| compound | symmetry | system | theory | remark | result |
|---|---|---|---|---|---|
| unsupported 6-cation-layer Hf₀.₅Zr₀.₅O₂ (100) slab cleaved from the monoclinic P21/c phase | - | Hf and Zr in alternate planes, with 2 HF taken up on each face per 27 Å² cell | LDA on r2SCAN+rVV10 geometries | not checked against measurements | surface energy γ (mean of both faces, relative to the crystal and free HF at 0 K) -0.93 J m⁻²; relative energy (references: bulk monoclinic P21/c and free HF, 0 K) -266.6 meV per cation; ΔE per adsorbed HF with respect to the clean film (negative when adsorption is favored) -2.442 eV |
| free-standing ZrO₂ slab (parent phase: antipolar orthorhombic Pbca, orientation: (100), cation layers: 6) | - | indexed on a 10.1 × 5.3 × 5.1 Å cell, in-plane lattice relaxed, with areas as cut, bare | PBEsol on r2SCAN+rVV10 geometries | not checked against measurements | surface energy γ (mean of both faces) 1.71 J m⁻²; energy measured from that of the bulk P21/c monoclinic structure 517.7 meV per cation; parent bulk phase energy with the monoclinic (P21/c) bulk set to zero 41.0 meV per cation; absolute difference in E_vac between the top and bottom surfaces 0.00 eV |
| free-standing HfO₂ slab (parent phase: antipolar orthorhombic Pbca, orientation: (100), cation layers: 6) | - | indexed on a 10.0 × 5.2 × 5.0 Å cell, with 1 × (O replaced by 2 Cl) on each face per 26 Å² cell | r2SCAN on r2SCAN+rVV10 geometries | not checked against measurements | surface energy γ (mean of both faces, relative to the crystal and free HCl and H2O at 0 K) 1.28 J m⁻²; formation energy relative to bulk monoclinic P21/c and gas-phase HCl and H₂O at 0 K 393.3 meV per cation; parent bulk phase energy with the monoclinic (P21/c) bulk set to zero 44.1 meV per cation; reaction energy ΔEr of the pristine film with HCl, releasing H₂O, per O replaced by 2 Cl (negative if favourable) -1.371 eV; absolute difference in E_vac between the top and bottom surfaces 0.00 eV |
| unsupported (0001) slab of corundum-type α-Ga₂O₃ (space group R3̄c) containing 10 cation layers | - | indexed on a 5.0 × 5.0 × 13.4 Å cell, bare | LDA on r2SCAN+rVV10 geometries | not checked against measurements | surface energy γ (mean of both faces) 1.29 J m⁻²; energy relative to the bulk β (C2/m) phase 167.8 meV per cation; energy of the crystal that it was cut from relative to the bulk β (C2/m) phase -6.1 meV per cation; absolute difference in E_vac between the top and bottom surfaces 0.00 eV |
| a free-standing (100) film of 4 cation layers cut from rock salt (Fm-3m) ZnO | - | bare | r2SCAN+rVV10 | not checked against measurements | surface energy γ (mean of both faces) 1.08 J m⁻²; ΔE vs. bulk WZ (P63mc) 453.7 meV per cation; energy of the crystal that it was cut from relative to the bulk wurtzite (P63mc) phase 148.0 meV per cation; absolute difference in E_vac between the top and bottom surfaces 0.00 eV |
| a free-standing (01-11) film of 2 cation layers cut from hexagonal (P-3m1) La2O3 | - | indexed on a 3.9 × 3.9 × 6.1 Å cell, bare | LDA on r2SCAN+rVV10 geometries | not checked against measurements | surface energy γ (mean of both faces) 0.82 J m⁻²; energy relative to the bulk hexagonal (P-3m1) phase 701.9 meV per cation; absolute difference in E_vac between the top and bottom surfaces 0.00 eV |
| cobalt disilicide (132) surface | - | fluorite structure, unreconstructed, terrace ending in a whole Si-Co-Si layer, vicinal to (111), third lowest-energy edge termination in PBEsol at midway chemical potentials, whose least coordinated atom is Co with 4 neighbours, with 1 fewer Si atom per period than the crystal and its terraces would have | PBEsol | not checked against measurements | surface energy γ (chemical potentials midway between the pure elements' limits) 2.29 J m⁻² |
| Ir | Fm-3m | (501) surface, unreconstructed, vicinal to (100) | LDA on rescaled PBEsol geometries | not checked against measurements | surface energy γ 3.63 J m⁻² |
| nickel monosilicide (110) surface | Pnma | outer planes as cut: Si/Si/Ni2/Si at depths of 0.0/0.4/0.9/1.4 Å, axes: 5.2 × 3.4 × 5.6 Å | optB88-vdW//rev-vdW-DF2 | not checked against measurements | surface energy γ (at mid-range chemical potentials) 1.76 J m⁻² |
| a free-standing (100) film of 8 cation layers cut from anatase (I41/amd) TiO2 | - | 2×1 cell, with 4 H2O taken up on each face per 72 Å² cell | r2SCAN on r2SCAN+rVV10 geometries | the same calculation in r2SCAN+rVV10 missed its lab check | surface energy γ (mean of both faces, relative to the crystal and free H2O at 0 K) -0.09 J m⁻²; ΔE per adsorbed H₂O with respect to the clean film (negative when adsorption is favored) -0.977 eV |
| free-standing (0001) film of 6 cation layers cut from layered hexagonal (P63/mmc) AlN | - | indexed on a 3.3 × 3.3 × 4.1 Å cell, bare | one-shot HSE06 on r2SCAN+rVV10 orbitals and geometries | not checked against measurements | surface energy γ (mean of both faces) 0.89 J m⁻²; ΔE vs. bulk WZ (P63mc) 400.0 meV per cation; energy of the crystal that it was cut from relative to the bulk wurtzite (P63mc) phase 227.3 meV per cation |
| copper dialuminide (110) surface | I4/mcm | outer planes as cut: Al2/Al/Cu2/Al at depths of 0.0/1.4/2.1/2.9 Å, axes: 6.0 × 6.0 × 4.9 Å | RPBE//rev-vdW-DF2 | not checked against measurements | surface energy γ (at mid-range chemical potentials) 0.95 J m⁻² |
| tungsten silicide (211) surface | I4/mmm | outer planes as cut: Si/W/Si/Si at depths of 0.0/0.5/1.0/1.4 Å, axes: 3.2 × 3.2 × 7.9 Å | RPBE//rev-vdW-DF2 | not checked against measurements | surface energy γ 2.14 J m⁻² |
| 6-cation-layer free-standing (100) slab of C2/m θ-Al₂O₃ | - | indexed on a 11.8 × 2.9 × 5.6 Å cell, 2×1 cell, with 5 H2O taken up on each face per 33 Å² cell | r2SCAN on r2SCAN+rVV10 geometries | the same calculation in r2SCAN+rVV10 missed its lab check | surface energy γ (mean of both faces, relative to the crystal and free H2O at 0 K) -0.98 J m⁻²; ΔE per adsorbed H₂O with respect to the clean film (negative when adsorption is favored) -0.721 eV |